First-principles data

r2SCAN gives an O atom (bonded to 2 In and 1 Zn; 2.87 Å from the defect) at interstitial H (charge -1; as H on metal; nearest metals In at 1.8 Å, In at 2.1 Å, Zn at 2.9 Å, In at 3.4 Å and In at 3.5 Å) in a-InGaZnO₄ at a low density of 5.53 g/cm³ (remark: not checked against measurements; a learned potential made the glass; usually not the lowest form at this charge; without the cell's charged background, about 0.2 eV higher per unit of positive charge; with the core hole its sign may differ) an initial-state O 1s core-level shift (CLS) from the mean O binding energy in the defect-free film of -0.32 eV and a defect-induced initial-state shift in the O 1s binding energy of the same atom of -0.07 eV.